r2SCAN+U gives monoclinic MnLaBaF7 (Pc) (remark: the magnetic order is undecided) a max. atomic moment of 4.26 Bohr magnetons, a magnetization of 0.40 T and an energy of the lowest non-ferromagnetic order relative to the ferromagnetic state of 0.0 meV per magnetic atom.